Calculated properties

We ran r²SCAN on tetragonal intermetallic VWCr$_2$ [No. 123] and found that its states at the Fermi level is 0.50 per eV per atom. When monoclinic C$_6$H$_8$Cl$_2$N$_2$Pt [No. 13] is calculated with r2SCAN+rVV10, the energy above hull is 213 meV/atom, the cohesive energy is 4.62 eV/atom, the density is 2.92 g/cm³ and the formation energy with spin-orbit coupling is -0.230 eV/atom. When tetragonal intermetallic KHgIn$_3$ [No. 107] is calculated with r²SCAN, the resistivity times mean free path along worst axis is 19.6 ×10⁻¹⁶ Ω m². When C14H20O2 [P-1] is calculated with r2SCAN+rVV10, the elastic constant (C24) is 7.1 GPa, the elastic constant (C25) is 5.5 GPa, the elastic constant (C26) is 8.8 GPa, the elastic constant (C34) is 6.0 GPa, the elastic constant (C35) is 6.7 GPa and the elastic constant (C36) is 5.0 GPa. We ran r²SCAN on hexagonal Y$_2$Mn$_{12}$GaGe$_{11}$ (yttrium manganese gallium germanide) [No. 183] and found that its plasma frequency is 2.18 eV, its rms Fermi velocity is 2.91 ×10⁵ m/s, its resistivity times mean free path is 31.8 ×10⁻¹⁶ Ω m², its lowest plasma frequency is 1.25 eV, its highest plasma frequency is 2.52 eV and its resistivity times mean free path along best axis is 24.0 ×10⁻¹⁶ Ω m². We ran r2SCAN+U on cubic BaLa$_7$Mn$_8$O$_{24}$ (barium lanthanum manganese oxide) [No. 221] and found that its mean Bader basin volume (Ba) is 20.4 Å³, its mean Bader basin volume (La) is 17.7 Å³, its mean Bader basin volume (Mn) is 7.0 Å³ and its mean Bader basin volume (O) is 11.5 Å³. When orthorhombic intermetallic YCoGa$_4$ [No. 63] is calculated with r²SCAN, the interband ε2 (0.5 eV) is 48, the interband ε2 (0.75 eV) is 54, the interband ε2 (1 eV) is 40, the interband ε2 (1.25 eV) is 34, the interband ε2 (1.5 eV) is 27 and the interband ε2 (2 eV) is 24. We ran r²SCAN on Y6MgIn3 [P21/m] and found that its states at the Fermi level is 0.73 per eV per atom. When tetragonal SrMg$_2$SnSi (strontium magnesium tin silicide) [No. 107] is calculated with r²SCAN, the volume is 25.3 Å³ per atom. We ran r2SCAN+rVV10 on rhombohedral Rb$_2$Na$_2$HgAs$_2$ (rubidium sodium mercury arsenide) [No. 166] and found that its mean Bader basin volume (Rb) is 31.4 Å³, its mean Bader basin volume (Na) is 13.0 Å³, its mean Bader basin volume (Hg) is 48.7 Å³ and its mean Bader basin volume (As) is 51.4 Å³. We ran r²SCAN on tetragonal intermetallic ZrPd$_{12}$In$_3$ [No. 123] and found that its states at the Fermi level per eV per atom of its element (Zr 4d) is 0.43, its states at the Fermi level per eV per atom of its element (Pd 4d) is 0.54, its states at the Fermi level per eV per atom of its element (In 5s) is 0.16 and its states at the Fermi level per eV per atom of its element (In 5p) is 0.15. When hexagonal CaFeOS [No. 186] is calculated with r²SCAN, the net magnetic moment is 0.00 μB per atom.